Computed values

Calculations on SnCSi(11-20) surface (space group #156) (7.3 Å film) with GGA-PBEsol yield an average distance from each atom to its closest neighbor of 2.066 angstrom, a distance between the top and bottom atomic planes of the slab of 6.429 angstrom and a closest atom–atom distance of 1.795 angstrom.
Calculations on WMo<sub>3</sub>Se<sub>8</sub> (space group #25) with PET-OMAD-S (machine-learned potential) (remark: doubtful: it includes the strain energy of another functional's geometry) yield a formation energy of -0.68 eV per atom.
With PBE+D3(BJ), we obtain for SnGe<sub>4</sub>SiN<sub>8</sub> (space group #12) (remark: doubtful: it includes the strain energy of another functional's geometry) a formation energy of -0.08 eV per atom.
With GGA-PBE, we obtain for a neutral B interstitial in NiTi (space group P21/m) (under -1.5% of biaxial strain in the (010) plane, 24-atom cell, Ti-rich) a formation energy E<sub>f</sub> of 0.01 eV.
With PBEsol+D3(BJ), we obtain for Sn<sub>2</sub>GeSi<sub>7</sub>C<sub>2</sub> (space group #8) (remark: doubtful: it includes the strain energy of another functional's geometry) an enthalpy of mixing ΔH<sub>mix</sub> from the Cm end members Ge<sub>3</sub>Si<sub>7</sub>C<sub>2</sub> and Sn<sub>3</sub>Si<sub>7</sub>C<sub>2</sub> of 48.99 meV atom⁻¹.
With GGA-PBE, we obtain for the (010) surface of Ni2GeSi (space group P21/m) (3.4 Å film) an average distance from each atom to its closest neighbor of 2.260 angstrom, a distance between the top and bottom atomic planes of the slab of 3.102 angstrom and a closest atom–atom distance of 2.219 angstrom.
With MACE-MPA-0 (machine-learned potential), we obtain for a neutral vacancy on the lithium sublattice (V<sub>Li</sub>) in LiYAlSi<sub>2</sub> (space group #44) (35-atom cell, from the pure elements) a formation energy E<sub>f</sub> of 1.35 eV.
Calculations on HfZr<sub>2</sub>S<sub>4</sub>Se<sub>2</sub> (space group #8) with PBE+D3(BJ) (remark: doubtful) yield an average electron effective mass of 0.50 m_e.